Simulation summary

According to CCSD(T)//ωB97X-D3(BJ), the gas-phase dissociative electron attachment e⁻ + ZnH(iPr) → Zn(iPr)⁻ + H (remark: not checked against measurements) has a 0 K thermochemical limit for the reaction of 2.43 eV. According to r2SCAN-D4//ωB97X-D3(BJ), the gas-phase dissociative ionization e⁻ + InH2(NHtBu) → InH2 + NHtBu⁺ (rearranged) + 2 e⁻ (remark: not checked against measurements) has a 0 K thermochemical limit for the reaction of 7.83 eV. According to CCSD(T)//ωB97X-D3(BJ), the gas-phase dissociative electron attachment e⁻ + SnMe(OH)2 → SnMe(OH) + OH⁻ (remark: not checked against measurements) has a 0 K thermochemical limit for the reaction of 0.63 eV. According to CCSD(T)//ωB97X-D3(BJ), the gas-phase dissociative electron attachment e⁻ + HfCl2(OEt) → HfCl2⁻ + OEt (remark: not checked against measurements; a structure keeps a stray imaginary mode) has a 0 K thermochemical limit for the reaction of 3.94 eV. At the B2GP-PLYP-D3(BJ)//ωB97X-D3(BJ) level, the gas-phase dissociative ionization e⁻ + RhCp(NMe3) → RhCp + NMe3⁺ + 2 e⁻ (remark: not checked against measurements) shows a 0 K thermochemical limit for the reaction of 8.97 eV. At the B2GP-PLYP-D3(BJ)//ωB97X-D3(BJ) level, the gas-phase dissociative electron attachment e⁻ + WO2(OMe) → WO(OMe)⁻ + O (remark: not checked against measurements; a ground state's spin is unsure) shows a 0 K thermochemical limit for the reaction of 6.04 eV. At the PBE0-D3(BJ)//ωB97X-D3(BJ) level, the gas-phase dissociative electron attachment e⁻ + AlMePh → AlPh⁻ + CH3 (remark: not checked against measurements) shows a 0 K thermochemical limit for the reaction of 1.56 eV. According to PBE0-D3(BJ)//ωB97X-D3(BJ), the gas-phase dissociative ionization e⁻ + Rh(acac)(C2H4)2 → Rh(C2H4)2 + acac⁺ (rearranged) + 2 e⁻ (acac: acetylacetonato) (remark: not checked against measurements) has a 0 K thermochemical limit for the reaction of 11.99 eV. At the ωB97M-V//ωB97X-D3(BJ) level, the gas-phase ion-pair formation e⁻ + Se(vinyl)2 → Se(vinyl)⁻ + C2H3⁺ + e⁻ (remark: not checked against measurements) shows a 0 K thermochemical limit for the reaction of 9.44 eV. At the PBE0-D3(BJ)//ωB97X-D3(BJ) level, the gas-phase dissociative electron attachment e⁻ + RhMe(CO)3 → RhMe(CO)2⁻ + CO (remark: not checked against measurements) shows a 0 K thermochemical limit for the reaction of 0.20 eV. According to CCSD(T)//ωB97X-D3(BJ), the gas-phase electron-impact dissociative ionization e + YCl2(SH) → YCl(SH)⁺ + Cl + 2e (remark: not checked against measurements) has a 0 K thermochemical limit for the reaction of 11.79 eV. According to ωB97M-V//ωB97X-D3(BJ), the gas-phase dissociative electron attachment e⁻ + TeCl(NHMe) → Te(NHMe)⁻ + Cl (remark: not checked against measurements) has a 0 K thermochemical limit for the reaction of 1.21 eV. At the B2GP-PLYP-D3(BJ)//ωB97X-D3(BJ) level, the gas-phase dissociative electron attachment e⁻ + AsH2(OtBu) → AsH(OtBu)⁻ + H (remark: not checked against measurements) shows a 0 K thermochemical limit for the reaction of 1.87 eV. According to ωB97M-V//ωB97X-D3(BJ), the gas-phase dissociative electron attachment e⁻ + ZrCl3(OCH2CF3) → ZrCl2(OCH2CF3)⁻ + Cl (remark: not checked against measurements) has a 0 K thermochemical limit for the reaction of 3.73 eV. At the CCSD(T)//ωB97X-D3(BJ) level, the gas-phase dissociative ionization e⁻ + SiH2=NH → SiH2 + NH⁺ + 2 e⁻ (parent molecule: silanimine) (remark: not checked against measurements; a ground state's spin is unsure; spin-contaminated) shows a 0 K thermochemical limit for the reaction of 18.12 eV. At the ωB97M-V//ωB97X-D3(BJ) level, the gas-phase ion-pair formation e⁻ + 1-C6H12 → CH2CHCH2CH2CH2⁺ (rearranged) + CH3⁻ + e⁻ (parent molecule: 1-hexene) (remark: not checked against measurements) shows a 0 K thermochemical limit for the reaction of 10.43 eV. According to r2SCAN-D4//ωB97X-D3(BJ), dissociative electron attachment to gas-phase InFI2 yielding F⁻ and InI2 (remark: not checked against measurements) has a 0 K thermochemical limit for the reaction of 1.11 eV. According to CCSD(T)//ωB97X-D3(BJ), the gas-phase dissociative electron attachment e⁻ + MeCpH → C6H7 (SMILES [CH2]C1=CC=CC1) + H⁻ (parent molecule: 1-methylcyclopentadiene) (remark: not checked against measurements) has a 0 K thermochemical limit for the reaction of 2.79 eV. According to PBE0-D3(BJ)//ωB97X-D3(BJ), the gas-phase dissociative electron attachment e⁻ + CoO2 → CoO + O⁻ (remark: not checked against measurements; a ground state's spin is unsure) has a 0 K thermochemical limit for the reaction of 2.13 eV. At the r2SCAN-D4//ωB97X-D3(BJ) level, the gas-phase dissociative ionization e⁻ + EtCpH → EtCp + H⁺ + 2 e⁻ (parent molecule: 1-ethylcyclopentadiene) shows a 0 K thermochemical limit for the reaction of 16.81 eV. According to ωB97M-V//ωB97X-D3(BJ), the gas-phase dissociative ionization e⁻ + EtCOMe → CH3CHC(O)CH3 + H⁺ + 2 e⁻ (parent molecule: 2-butanone) has a 0 K thermochemical limit for the reaction of 17.27 eV. According to ωB97M-V//ωB97X-D3(BJ), the gas-phase dissociative electron attachment e⁻ + Ta(NEt)Cl3 → TaCl3⁻ + NEt (remark: not checked against measurements; a ground state's spin is unsure) has a 0 K thermochemical limit for the reaction of 4.67 eV. According to B2GP-PLYP-D3(BJ)//ωB97X-D3(BJ), dissociative electron attachment to gas-phase C2H4 yielding C2H3⁻ + H (parent molecule: ethylene) (remark: not checked against measurements) has a 0 K thermochemical limit for the reaction of 4.04 eV. According to r2SCAN-D4//ωB97X-D3(BJ), the gas-phase dissociative electron attachment e⁻ + SnH2(PMe3) → SnH(PMe3) + H⁻ (remark: not checked against measurements) has a 0 K thermochemical limit for the reaction of 1.94 eV.